Computed values

Compound  Symmetry  System  Functional  Remark  Result
InGa2AlO6  R3  -4.5% biaxial strain in the (0001) plane  HSE06@PBE  -  theoretical bandgap energy 4.7 eV
GaAlAs2  R3m  -0.8% biaxial strain in the (0001) plane  GFN1-xTB (tight binding)  -  volume per atom 23 Å^3/atom
ordered In0.25Ga0.75As0.5Sb0.5  Cmm2, no. 35  +2% biaxial strain in (001), no Poisson relaxation  PBE+D3  -  theoretical bandgap energy 0.0 eV
TiHf2Pb3O9  P4/mmm, no. 123  -  MACE-MPA-0 (machine-learned potential)  without LO-TO splitting  highest optical phonon frequency at Γ 775 cm⁻¹
ordered PbTe0.5S0.5  R-3m, no. 166  -  GW (G0W0 from LDA)  -  theoretical minimum direct band gap 0.802 eV
ordered Al0.75In0.25As  P-43m, no. 215  [110] axis strained by +1%, remaining dimensions unchanged  GFN1-xTB (tight binding)  -  strain energy per atom 0.631 meV atom⁻¹; longitudinal stress in uniaxial tension (+) or compression (−) 0.887 GPa
Ti2ZrSr3O9  P4/mmm, no. 123  -  rigid-ion Morse (force field)  -  c44 99.68 GPa; ν (Hill average) 0.254; vL (polycrystal) 7.785 km/s; vt (polycrystal) 4.468 km/s; θD from elastic constants 629.4 K
ordered W0.25Mo0.75S2  Imm2, no. 44  -  PBE+D3(BJ)  -  unit-cell parameter a 3.150 Å; cell length b 24.16 Å; length of lattice vector c 5.456 Å; theoretical density 5.824 g/cm³; mean nearest-neighbour distance 2.400 Å; shortest W–X distance (X in the first shell) 2.399 Å
Bi2RuFeO6  C2/m  -  HSE03  -  magnetic moment per atom 0.6 μB per atom
TaBiPb2O6  Amm2, no. 38  biaxially strained by +3% in the (100) plane  DFT (PBEsol)  -  longest center-to-vertex distance in the Ta coordination polyhedron 1.909 Å; ε⊥ (normal to the (100) plane) -1.881 %
Zr2Al2O7  C2/m, no. 12  -  r2SCAN meta-GGA  -  hole effective mass mh* harmonically averaged over directions 1.654 mₑ
Ga3N3H2  -  2D slab  DFT (PBE)  -  average electron effective mass 0.51 mₑ